DFT results

* amorphous SiO2 with 4.1 OH per nm², C atom (in C2H7OSi; bonded to 3 H and Si; one of 2 alike) of the adsorbed product of the step O-SiMe2(NMe2)* + H2O → O-SiMe2(OH)* + HNMe2 (earlier: SiMe2(NMe2)2 binds at O-H and loses NMe2 as HNMe2), coverage 0.69 per nm²: HSE06 ΔSCF on r2SCAN+rVV10 geometries (remark: its lab check passed, but had no case like this; one small patch, and a learned potential made the glass; the surface is metastable, as it has a lower form; the product may have lower forms) core-level C 1s binding energy (from the vacuum level of the adsorbate-free surface, calibrated to one measured line) 289.98 eV
* splitting of surface-bound SiClF3 into surface-bound SiClF2 and one fluorine adatom on the nickel/silicon-terminated (010) face of NiSi (b the shortest axis, c the longest): harmonic transition-state theory on r2SCAN+rVV10//rev-vdW-DF2 (remark: the same calculation in rev-vdW-DF2 missed its lab check on barriers) log10 of the forward rate constant in s⁻¹ (200 °C) 4.6, log10 of the forward rate constant in s⁻¹ (300 °C) 5.9, log10 of the forward rate constant in s⁻¹ (400 °C) 6.8, log10 of the backward rate constant in s⁻¹ (300 °C, per site at unit coverages) -2.8, log10 of the reaction probability per collision from the gas (300 °C) -7.2
* hexagonal gallium nitride, N(Ga) defect, charge -1, spin 1/2, about Cs symmetry, nucleus: Ga with 4 N at 1.86 to 1.97 Å, 3.45 Å from the atom with the most spin: DFT-HSE06 (remark: the isotropic part lacks core polarization) principal ⁶⁹Ga hyperfine value (smallest in size) -8.08 MHz, principal ⁶⁹Ga hyperfine value (middle in size) -9.04 MHz, principal ⁶⁹Ga hyperfine value (largest in size) -9.66 MHz
* copper [No. 225], surface step with line direction [011] on the (100) plane, vicinal model: unreconstructed (7 -1 1), single-height steps, terrace width = 8.8 Å: r2SCAN+rVV10 on rescaled PBEsol geometries (remark: rough, as it depends on the slab's thickness; such dipoles came out smaller than the few measured ones) step dipole moment per period (positive if it lowers the work function) 0.043 D
* cobalt disilicide [No. 225], Ni(i) defect: r2SCAN + defect scattering theory (remark: not checked against measurements) residual resistivity in the dilute limit 6.43 μΩ cm per at.%
* normal O site near the interface of an amorphous HfO2 film on amorphous InGa3Zn2O8, 3.4 Å into the amorphous HfO2 from interface 1, total charge +1, reaction: O-H → H on another O, sought towards the channel's middle: HISS (remark: one path at one site in one model; an end point may not be fully relaxed; may include a change elsewhere in the stack; not checked against measurements) forward barrier 0.62 eV
* hydroxylated anatase TiO2(001), with 4.7 terminal OH per nm², O atom (in C9H21O6Ti; bonded to C and Ti; accepting an H bond from O; one of 3 alike) of the adsorbed product of the step O-Ti(OiPr)3* + O3 → O-Ti(OiPr)2(OCMe2-OOOH)* (earlier: Ti(OiPr)4 binds at O-H and loses OiPr as iPrOH), coverage 0.78 per nm²: HSE06 ΔSCF on r2SCAN+rVV10 geometries (remark: its lab check passed, but had no case like this; the real surface's full reconstruction is left out; the product may have lower forms) core-level O 1s binding energy (from the vacuum level of the adsorbate-free surface, calibrated to one measured line) 536.25 eV, core-level O 1s binding-energy shift (relative to the substrate's own line) 0.49 eV
* gas-phase dissociative ionization e⁻ + Rh(allyl)(CO) → Rh(allyl)⁺ + CO + 2 e⁻: r2SCAN-D4//ωB97X-D3(BJ) (remark: not checked against measurements) thermochemical threshold energy at 0 K 9.27 eV
* the gas-phase dissociative ionization e⁻ + TaH2Cl2 → TaH2Cl + Cl⁺ + 2 e⁻: B2GP-PLYP-D3(BJ)//ωB97X-D3(BJ) (remark: not checked against measurements) thermochemical threshold energy at 0 K 17.97 eV
* Au substitutional at the Se site of freestanding single-layer 2H-WSe2: r2SCAN+rVV10 (remark: a lower bound, as the guest's own compounds aren't counted; not checked against measurements) formation energy when neutral (W-rich, with Au from fcc Au) 2.71 eV, formation energy when neutral (Se-rich, with Au from fcc Au) 3.52 eV
* reaction RuCp2* → Ru(Cp)* + (Cp)* on Ru(0001) precovered with 7.5 NH per nm², surface cell area 1.59 nm²: RPBE//rev-vdW-DF2 (remark: the barrier may be too high, as the path starts above the reactants' lowest state; DFT didn't follow the whole path) energy of the transition state relative to the gas-phase reactant 3.19 eV
* Pd(111) substrate with a pseudomorphic Fe coating: r2SCAN+rVV10 lower principal misfit strain (positive if stretched) (against its own bcc (110)) -3.6 %, higher principal misfit strain (positive if stretched) (against its own bcc (110)) 18.0 %, biaxial misfit strain (positive if stretched) (against fcc (111) at the same volume per atom) 8.2 %
* bare W(110) surface, tetrakis(dimethylamido)zirconium adsorbed on a full inhibitor layer of (dimethylamino)trimethylsilane (bound by SiMe3(NMe2) → SiC5H14N* + ½ H2; 2.0 per nm²), 1.48 nm² supercell: transition-state theory on r2SCAN+rVV10 (remark: not checked against measurements; with estimated vibrations) log10 of the rate constant of molecular desorption in s⁻¹ (150 °C) 12.0
* ZrO2 in the tetragonal P42/nmc structure with Ca replacing 3.12% of the cations, charge-balanced by vacancies on 1.56% of the O sites, in-plane lattice fixed to the polar phase's (001) plane at +1% biaxial strain, most stable orientation of this phase, one Zr31CaO63 special quasirandom structure: DFT (LDA) (remark: the same calculation in r2SCAN+rVV10 missed its lab check) energy relative to the polar Pca21 film 20.2 meV per formula unit
* a free-standing (001) film of 6 cation layers cut from tetragonal (P42/nmc) ZrO2, indexed on a 3.6 × 3.6 × 5.2 Å cell, with 1 × (O replaced by NH) on each face per 26 Å² cell: HSE06 on r2SCAN+rVV10 geometries (remark: not checked against measurements; sensitive to the arrangement of H; the k-mesh can miss a band edge) electron affinity (from the bulk band edge, mean of both faces) 2.16 eV
* amorphous indium gallium zinc oxide with an atomic ratio of In:Ga:Zn = 10:1:1, In atom (bonded to 6 O at 2.18 to 2.30 Å), quenched, defect-free, sample ID 4: HSE06 on r2SCAN geometries (remark: such values missed their lab check, which had only other elements; a learned potential made the glass) quadrupole coupling C_Q of ¹¹⁵In 200 MHz